{"formula": "diamond cubic Si", "sg": "Fd-3m", "case": "Sn on Si's site next to interstitial H, charge +1", "xc": "DFT-r2SCAN", "remark": "such values missed their lab check; one k-point can split like atoms by about 0.3 eV; the frozen core may make Si's shifts 10 to 20% too large", "initial-state Si 2p binding-energy shift from the perfect crystal (one atom 2.4 Å from the defect's centre) [eV]": 0.75, "initial-state Si 2p binding-energy shift from the perfect crystal (mean over 2 atoms 2.7 Å from the defect's centre) [eV]": 0.33, "initial-state Si 2p binding-energy shift from the perfect crystal (one atom 3.0 Å from the defect's centre) [eV]": 0.39, "initial-state Si 2p binding-energy shift from the perfect crystal (one atom 3.5 Å from the defect's centre) [eV]": 0.32, "initial-state Si 2p binding-energy shift from the perfect crystal (mean over 2 atoms 3.7 Å from the defect's centre, the lower in value of 2 sorts there) [eV]": 0.31, "initial-state Si 2p binding-energy shift from the perfect crystal (mean over 2 atoms 3.7 Å from the defect's centre, the higher in value of 2 sorts there) [eV]": 0.37}